Simulation summary

Calculations on a lone Y adatom on bare anatase TiO2(101) with PBEsol (remark: the same calculation in r2SCAN+rVV10 missed its lab check on metal adatoms; the adatom is metastable, as it's lower once it enters or rearranges the surface) yield an adatom binding energy relative to the free atom (negative = bound) of -6.604 eV. Calculations on a single V adatom on monolayer WSe2 with r2SCAN+rVV10 (remark: this method missed its lab check on metal adatoms) yield an adatom binding energy relative to the free atom (negative = bound) of -1.535 eV. Calculations on a single Zr adatom on bare α-quartz SiO2(0001), closed by siloxane bridges with r2SCAN+rVV10 (remark: this method missed its lab check on metal adatoms) yield an adatom binding energy relative to the free atom (negative = bound) of -0.445 eV. Calculations on a S monomer on Zn(0001) with PBEsol (remark: not checked against measurements) yield an adatom binding energy relative to the free atom (negative = bound) of -4.247 eV. With r2SCAN+rVV10, we obtain for a single Mg adatom on bare TaC(100) (remark: this method missed its lab check on metal adatoms) an adatom binding energy relative to the free atom (negative = bound) of -1.255 eV. With r2SCAN+rVV10, we obtain for a H monomer on Nb(110) (remark: not checked against measurements) an adatom binding energy relative to the free atom (negative = bound) of -3.378 eV. Calculations on atomic Mo on a single PtSe2 sheet (1T polytype, isolated adatom) with r2SCAN+rVV10 (remark: this method missed its lab check on metal adatoms; the adatom is metastable, as it's lower once it enters or rearranges the surface) yield an adatom binding energy relative to the free atom (negative = bound) of -2.534 eV. Calculations on a S monomer on Cu(110) with PBEsol (remark: not checked against measurements) yield an adatom binding energy relative to the free atom (negative = bound) of -5.400 eV. Calculations on an isolated Zr atom adsorbed on the bare Ta termination of θ-TaN(0001) with RPBE (remark: the same calculation in r2SCAN+rVV10 missed its lab check on metal adatoms) yield an adatom binding energy relative to the free atom (negative = bound) of -5.698 eV. With r2SCAN+rVV10, we obtain for atomic Cr on a single HfS2 sheet (1T polytype, isolated adatom) (remark: this method missed its lab check on metal adatoms; may depend on the cell and k-mesh) an adatom binding energy relative to the free atom (negative = bound) of -2.424 eV. With r2SCAN+rVV10, we obtain for an In monomer on Hf(0001) (remark: this method missed its lab check on metal adatoms; the slab's magnetism may be an artefact) an adatom binding energy relative to the free atom (negative = bound) of -3.311 eV. With rev-vdW-DF2, we obtain for an isolated Zn atom on the clean (10-10) surface of wurtzite-phase ZnO (remark: the same calculation in r2SCAN+rVV10 missed its lab check on metal adatoms) an adatom binding energy relative to the free atom (negative = bound) of -0.787 eV. With r2SCAN+rVV10, we obtain for a Ge monomer on Mg(0001) (remark: not checked against measurements) an adatom binding energy relative to the free atom (negative = bound) of -3.178 eV. Calculations on a single Cl adatom on bare RuAl(110) with rev-vdW-DF2 (remark: not checked against measurements) yield an adatom binding energy relative to the free atom (negative = bound) of -3.698 eV. Calculations on a single W adatom on Pb-substituted Ta(110) (Pb in 1/4 of the top layer) with RPBE (remark: the same calculation in r2SCAN+rVV10 missed its lab check on metal adatoms; the adatom is metastable, as it's lower once it enters or rearranges the surface; the added element's arrangement is assumed) yield an adatom binding energy relative to the free atom (negative = bound) of -5.193 eV. Calculations on one Mn adatom on the Ir(111) surface biaxially compressed by 3% with r2SCAN+rVV10 (remark: this method missed its lab check on metal adatoms) yield an adatom binding energy relative to the free atom (negative = bound) of -3.806 eV. Calculations on a single Ag adatom on bare ZrN(100) with r2SCAN+rVV10 (remark: this method missed its lab check on metal adatoms; the program warned about an electronic state) yield an adatom binding energy relative to the free atom (negative = bound) of -2.138 eV. With rev-vdW-DF2, we obtain for a Sb adatom on bare TiC(100) (remark: not checked against measurements) an adatom binding energy relative to the free atom (negative = bound) of -2.876 eV. With r2SCAN+rVV10, we obtain for a single Co adatom on Pb-substituted Mo(110) (Pb in 1/4 of the top layer) (remark: this method missed its lab check on metal adatoms; the adatom is metastable, as it's lower once it enters or rearranges the surface; the added element's arrangement is assumed) an adatom binding energy relative to the free atom (negative = bound) of -3.696 eV. Calculations on an individual Rh adatom on a bare (-111)-oriented monoclinic HfO2 substrate with r2SCAN+rVV10 (remark: this method missed its lab check on metal adatoms; the adatom is metastable, as it's lower once it enters or rearranges the surface) yield an adatom binding energy relative to the free atom (negative = bound) of -2.793 eV. Calculations on a single Ga adatom on clean NiSi(010) (Pnma setting with b as the shortest axis) with RPBE (remark: the same calculation in r2SCAN+rVV10 missed its lab check on metal adatoms; probably depends on the cell's size; the thin slab distorts; the surface is metastable, as it has a lower form) yield an adatom binding energy relative to the free atom (negative = bound) of -3.039 eV. With RPBE, we obtain for W/Pt(111) (single W adatom, 0.25 ML N) (remark: the same calculation in r2SCAN+rVV10 missed its lab check on metal adatoms; the adatom is metastable, as it's lower once it enters or rearranges the surface; the added element's arrangement is assumed) an adatom binding energy relative to the free atom (negative = bound) of -6.335 eV. Calculations on a single Ru adatom on monolayer h-BN under 3% of biaxial tension with PBEsol (remark: the same calculation in r2SCAN+rVV10 missed its lab check on metal adatoms) yield an adatom binding energy relative to the free atom (negative = bound) of -1.932 eV. With r2SCAN+rVV10, we obtain for one Pt adatom on the Ru(0001) surface biaxially compressed by 3% (remark: this method missed its lab check on metal adatoms) an adatom binding energy relative to the free atom (negative = bound) of -5.444 eV. Calculations on a single Al adatom on Ag(111) under 1.5% of biaxial tension with RPBE (remark: the same calculation in r2SCAN+rVV10 missed its lab check on metal adatoms) yield an adatom binding energy relative to the free atom (negative = bound) of -2.055 eV. Calculations on a single Cr adatom on Si(100)-(2×1), with one Cl on each dimer atom with r2SCAN+rVV10 (remark: this method missed its lab check on metal adatoms; the adatom is metastable, as it's lower once it enters or rearranges the surface; may depend on the cell and k-mesh) yield an adatom binding energy relative to the free atom (negative = bound) of -1.944 eV. With r2SCAN+rVV10, we obtain for a single zinc adatom on the (111) surface of TiN with a full monolayer of fluorine where the next nitrogen layer would be (remark: this method missed its lab check on metal adatoms; an idealized termination) an adatom binding energy relative to the free atom (negative = bound) of -0.113 eV. Calculations on a Ta monomer on Os(0001) with PBEsol (remark: the same calculation in r2SCAN+rVV10 missed its lab check on metal adatoms) yield an adatom binding energy relative to the free atom (negative = bound) of -8.725 eV. Calculations on a single Mn adatom on monolayer MoSe2 with PBEsol (remark: the same calculation in r2SCAN+rVV10 missed its lab check on metal adatoms; a closer site of lower spin may have been missed) yield an adatom binding energy relative to the free atom (negative = bound) of -1.099 eV. With r2SCAN+rVV10, we obtain for an Ag monomer on Zr(0001) (remark: this method missed its lab check on metal adatoms; the slab's magnetism may be an artefact) an adatom binding energy relative to the free atom (negative = bound) of -3.159 eV. Calculations on a single Ga adatom on Ni(111) with r2SCAN+rVV10 (remark: this method missed its lab check on metal adatoms) yield an adatom binding energy relative to the free atom (negative = bound) of -3.690 eV. Calculations on atomic Au on a single SnS2 sheet (1T polytype, isolated adatom) with PBEsol (remark: the same calculation in r2SCAN+rVV10 missed its lab check on metal adatoms) yield an adatom binding energy relative to the free atom (negative = bound) of -2.320 eV.